Computed values

| crystal | case | method | remark | reaction threshold energy from thermochemistry at 0 K [eV] |
|---|---|---|---|---|
| gas-phase dissociative ionization e⁻ + nHexNH2 → CH3CH2CH2CH2CH2CH2NH⁺ (rearranged) + H + 2 e⁻ | parent molecule: hexylamine | ωB97M-V//ωB97X-D3(BJ) | - | 9.28 |
| the gas-phase dissociative ionization e⁻ + Si(OH)(OEt)2 → Si(OH)(OEt) + OEt⁺ (rearranged) + 2 e⁻ | - | B2GP-PLYP-D3(BJ)//ωB97X-D3(BJ) | not checked against measurements | 9.13 |
| gas-phase dissociative attachment (e + Al(NCO)3 → NCO + Al(NCO)2⁻) | - | ωB97M-V//ωB97X-D3(BJ) | not checked against measurements | 2.92 |
| gas-phase ion-pair dissociation e⁻ + BOCl → BCl⁺ + O⁻ + e⁻ | - | ωB97M-V//ωB97X-D3(BJ) | not checked against measurements | 16.65 |
| gas-phase EI fragmentation SiH(OSiH3) + e⁻ → [SiH3O]⁺ (rearrangement ion) + SiH + 2e⁻ | - | CCSD(T)//ωB97X-D3(BJ) | not checked against measurements | 11.48 |
| dissociative electron attachment to gas-phase Hf(SiCl3)Cl3 yielding Cl⁻ and Hf(SiCl3)Cl2 | - | PBE0-D3(BJ)//ωB97X-D3(BJ) | not checked against measurements | 1.88 |
| dissociative electron capture by gaseous CH2Cl2 to give CH2Cl⁻ and atomic chlorine | - | B2GP-PLYP-D3(BJ)//ωB97X-D3(BJ) | not checked against measurements | 2.69 |
| gas-phase dissociative ionization e⁻ + SnH2(NMe3) → SnH2⁺ (as loosely held pieces) + NMe3 + 2 e⁻ | - | PBE0-D3(BJ)//ωB97X-D3(BJ) | not checked against measurements | 8.79 |
| gas-phase ion-pair formation e⁻ + RhCp(SMe2) → Rh(SMe2)⁺ + Cp⁻ + e⁻ | - | ωB97M-V//ωB97X-D3(BJ) | not checked against measurements; a ground state's spin is unsure | 7.46 |
| gas-phase ion-pair formation e⁻ + Ru(C2Me2)(CO)4 → Ru(C2Me2)(CO)3⁻ + CO⁺ + e⁻ | C2Me2: 2-butyne | PBE0-D3(BJ)//ωB97X-D3(BJ) | not checked against measurements | 13.64 |
| dissociative electron capture by gaseous HONO to give NO2⁻ and atomic hydrogen | parent molecule: nitrous acid | ωB97M-V//ωB97X-D3(BJ) | not checked against measurements | 1.08 |
| gas-phase dissociative ionization e⁻ + SiMe3(NMe2) → SiMe3⁺ + NMe2 + 2 e⁻ | - | PBE0-D3(BJ)//ωB97X-D3(BJ) | not checked against measurements | 10.07 |
| the gas-phase ion-pair formation e⁻ + NMe3 → NMe2⁺ + CH3⁻ + e⁻ | parent molecule: trimethylamine | ωB97M-V//ωB97X-D3(BJ) | not checked against measurements; a ground state's spin is unsure; the ion is taken intact, though it has a lower isomer | 12.05 |
| dissociative electron capture by gaseous IrI(CO)3 to give Ir(CO)3⁻ and atomic iodine | - | ωB97M-V//ωB97X-D3(BJ) | not checked against measurements | 0.53 |
| gas-phase dissociative ionization e⁻ + RuMeCl3 → RuCl3 + CH3⁺ + 2 e⁻ | - | ωB97M-V//ωB97X-D3(BJ) | not checked against measurements; a ground state's spin is unsure | 11.78 |
| dissociative electron attachment to gas-phase ZrOI yielding I⁻ and ZrO | - | ωB97M-V//ωB97X-D3(BJ) | not checked against measurements; a ground state's spin is unsure; spin-contaminated | 0.38 |
| gas-phase dissociative electron attachment e⁻ + Sn(tBu)(NMe2) → Sn(tBu)⁻ + NMe2 | - | r2SCAN-D4//ωB97X-D3(BJ) | not checked against measurements | 1.27 |
| the gas-phase dissociative electron attachment e⁻ + GaH2(SMe) → GaH(SMe) + H⁻ | - | CCSD(T)//ωB97X-D3(BJ) | not checked against measurements | 2.68 |
| gas-phase dissociative ionization e⁻ + Hf(NMe2)3(OiPr) → Hf(NMe2)3 + OiPr⁺ (rearranged) + 2 e⁻ | - | PBE0-D3(BJ)//ωB97X-D3(BJ) | not checked against measurements | 10.82 |
| the gas-phase ion-pair formation e⁻ + WSF → WF⁺ + S⁻ + e⁻ | - | B2GP-PLYP-D3(BJ)//ωB97X-D3(BJ) | not checked against measurements | 11.76 |
| the gas-phase dissociative ionization e⁻ + TeF → Te + F⁺ + 2 e⁻ | - | PBE0-D3(BJ)//ωB97X-D3(BJ) | not checked against measurements | 20.86 |
| the gas-phase dissociative ionization e⁻ + RhCp(CO) → RhCp + CO⁺ + 2 e⁻ | - | PBE0-D3(BJ)//ωB97X-D3(BJ) | not checked against measurements; a ground state's spin is unsure | 16.00 |
| appearance of H⁺ from gaseous CF3CH2 under electron impact (co-products: CF3CH + 2 e⁻) | parent molecule: 2,2,2-trifluoroethyl radical | CCSD(T)//ωB97X-D3(BJ) | not checked against measurements | 18.38 |
| the gas-phase dissociative ionization e⁻ + InMeCl2 → InMeCl⁺ + Cl + 2 e⁻ | - | PBE0-D3(BJ)//ωB97X-D3(BJ) | not checked against measurements | 10.82 |